Computed values

[r2SCAN with HSE06 band edges] tetragonal perovskite lead(II) titanate, interstitial Ta atom (remark: a lower state may be missing; an unsure finite-size correction; the guest may have taken a host atom's site): zero-phonon transition energy for hole capture by the q = +4 defect = 1.91 eV, lattice relaxation energy for hole capture by the +4 charge state = 0.79 eV, average phonon energy ⟨ħω⟩ for hole trapping at a defect of charge +4 = 69 meV, HR factor S, lower limit (h⁺ capture, charge state +4) = 11.5, classical hole capture barrier (q = +4) = 0.39 eV, luminescence band width at 300 K for capture of a hole by the defect with charge +4 = 0.59 eV